{"formula": "Co-doped Σ7 (321)[-111] symmetric tilt grain boundary of fcc Rh", "case": "occupying Rh lattice sites, 3.7 solutes per nm²", "xc": "PBEsol + Landauer transport", "remark": "the same calculation in r2SCAN missed its lab check on pure metals' clean boundaries; what a magnetic solute adds depends strongly on the functional; may not be converged", "additional specific resistance due to the solute [fΩ m²]": -0.029, "specific resistance (resistance × area) [fΩ m²]": 0.478, "R̄ [%]": 52.3, "conductance per area from the Landauer formula [×10¹⁵ S/m²]": 1.095}
{"formula": "F at the Σ11(332)[1-10] STGB in bcc Mo", "case": "interstitially segregated, 4.3 solute atoms per square nanometre", "xc": "r²SCAN + Landauer transport", "remark": "this method missed its lab check on pure metals' clean boundaries; may not be converged", "additional specific resistance due to the solute [fΩ m²]": 0.146, "specific resistance (resistance × area) [fΩ m²]": 1.06, "R̄ [%]": 56.1, "conductance per area from the Landauer formula [×10¹⁵ S/m²]": 0.5291}
{"formula": "B at the (10-12)[1-210] symmetric tilt grain boundary in hcp Ru", "case": "interstitial, 5.84 solute atoms per nm²", "xc": "LAK + Landauer transport", "remark": "the same calculation in r2SCAN missed its lab check on pure metals' clean boundaries; the solute changed the boundary's structure; may not be converged", "additional specific resistance due to the solute [fΩ m²]": 0.019, "specific resistance (resistance × area) [fΩ m²]": 0.569, "R̄ [%]": 49.9, "conductance per area from the Landauer formula [×10¹⁵ S/m²]": 0.8764}
{"formula": "S segregated to the Σ11 (113)[1-10] symmetric tilt GB in face-centred cubic Ir", "case": "occupying Ir lattice sites, 8.16 solutes per nm²", "xc": "LAK + Landauer transport", "remark": "the same calculation in r2SCAN missed its lab check on pure metals' clean boundaries; may not be converged", "additional specific resistance due to the solute [fΩ m²]": 0.547, "specific resistance (resistance × area) [fΩ m²]": 0.845, "R̄ [%]": 62.9, "conductance per area from the Landauer formula [×10¹⁵ S/m²]": 0.7442}
{"formula": "Σ3 (112) symmetric tilt grain boundary about the [1-10] axis in CsCl-type RuAl, with an interstitial B", "case": "solute concentration per unit boundary area: 2.29 nm⁻²", "xc": "LAK + Landauer transport", "remark": "the same calculation in r2SCAN missed its lab check on pure metals' clean boundaries; may not be converged", "additional specific resistance due to the solute [fΩ m²]": 0.114, "specific resistance (resistance × area) [fΩ m²]": 0.811, "R̄ [%]": 52.5, "conductance per area from the Landauer formula [×10¹⁵ S/m²]": 0.6478}
{"formula": "Cl at the Σ9 (221)[1-10] symmetric tilt grain boundary in fcc Cu", "case": "occupying Cu lattice sites, 5.21 solutes per nm²", "xc": "r²SCAN + Landauer transport", "remark": "this method missed its lab check on pure metals' clean boundaries; the solute changed the boundary's structure", "additional specific resistance due to the solute [fΩ m²]": 0.702, "specific resistance (resistance × area) [fΩ m²]": 0.950, "R̄ [%]": 52.0, "conductance per area from the Landauer formula [×10¹⁵ S/m²]": 0.5473}
{"formula": "Mg substituting for Al at the Σ5 (210)[001] symmetric tilt grain boundary in L12 Al3Sc", "case": "solute concentration per unit boundary area: 2.68 nm⁻²", "xc": "r²SCAN + Landauer transport", "remark": "this method missed its lab check on pure metals' clean boundaries; may not be converged", "additional specific resistance due to the solute [fΩ m²]": 0.26, "specific resistance (resistance × area) [fΩ m²]": 1.79, "R̄ [%]": 50.8, "conductance per area from the Landauer formula [×10¹⁵ S/m²]": 0.2835}
{"formula": "O at the asymmetric 104° grain boundary (2 -3 5)/(-1 0 -1) in MnP-type NiSi", "case": "lowest-energy configuration from the search, coverage 3.16 nm⁻²", "xc": "r²SCAN + Landauer transport", "remark": "this method missed its lab check on pure metals' clean boundaries; the solute changed the boundary's structure; may depend on the cell's size; may not be converged", "additional specific resistance due to the solute [fΩ m²]": 0.44, "specific resistance (resistance × area) [fΩ m²]": 2.38, "electron reflection coefficient R (mean), (2 -3 5) side incidence [%]": 57.2, "electron reflection coefficient R (mean), (-1 0 -1) side incidence [%]": 60.4, "conductance per area from the Landauer formula [×10¹⁵ S/m²]": 0.2473}
{"formula": "Co substituting for Cu at the (211) twin boundary in θ-CuAl2", "case": "solute concentration per unit boundary area: 2.71 nm⁻²", "xc": "LAK + Landauer transport", "remark": "the same calculation in r2SCAN missed its lab check on pure metals' clean boundaries; may include another fault beside the boundary; may not be converged", "additional specific resistance due to the solute [fΩ m²]": 0.111, "specific resistance (resistance × area) [fΩ m²]": 1.06, "R̄ [%]": 49.7, "conductance per area from the Landauer formula [×10¹⁵ S/m²]": 0.4692}
{"formula": "Si substituting for Ti at the asymmetric 82° grain boundary (-1 3 -2)/(-1 0 1) in C54 TiSi2", "case": "lowest arrangement found, 9.93 antisite atoms per nm², with a the shortest axis and c the longest", "xc": "PBEsol + Landauer transport", "remark": "the same calculation in r2SCAN missed its lab check on pure metals' clean boundaries; includes any change in the boundary's own structure; a lower structure may exist", "additional specific resistance due to the solute [fΩ m²]": 1.29}
{"formula": "MoSi2 (C11b structure) with Mo replaced by Cu at the (112)[1-10] STGB", "case": "solute concentration per unit boundary area: 1.22 nm⁻²", "xc": "PBEsol + Landauer transport", "remark": "the same calculation in r2SCAN missed its lab check on pure metals' clean boundaries; the functionals differ widely on the added resistance; may not be converged; sensitive to the cell, as the crystal has few channels", "additional specific resistance due to the solute [fΩ m²]": -2.8, "specific resistance (resistance × area) [fΩ m²]": 10.9, "R̄ [%]": 61.2, "conductance per area from the Landauer formula [×10¹⁵ S/m²]": 0.05606}
{"formula": "Σ9(221)[1-10] STGB in CsCl-type NiAl with Si substituted for Al", "case": "solute concentration per unit boundary area: 4.06 nm⁻²", "xc": "PBEsol + Landauer transport", "remark": "the same calculation in r2SCAN missed its lab check on pure metals' clean boundaries; a lower structure may exist; may not be converged", "additional specific resistance due to the solute [fΩ m²]": -0.080, "specific resistance (resistance × area) [fΩ m²]": 0.982, "R̄ [%]": 51.1, "conductance per area from the Landauer formula [×10¹⁵ S/m²]": 0.5203}